Computed values

We ran HSE06 on an extra oxygen atom in an interstitial position near the boundary between Al2O3 (amorphous) and In2O3(001) (bixbyite) (0.4 Å into the amorphous Al2O3 from interface 2, bonded to 2 Al + 1 In at charge +2, bonded to 4 Al at charge -2) (remark: one site in one model; the glass itself may hold the carrier; the defect moves or rebonds away from this site; its depth differs with its charge; a lower state of another sort isn't counted; this method missed its lab check) and found that its +2/+1 ionization level above the VBM of bixbyite In2O3 is 0.48 eV, its transition level below conduction band of bixbyite In2O3 (+2/+1) is 2.12 eV, its (+2/+1) charge transition level above the VBM of amorphous Al2O3 is 0.09 eV and its E_CBM(a-Al2O3) − ε(+2/+1) is 5.34 eV.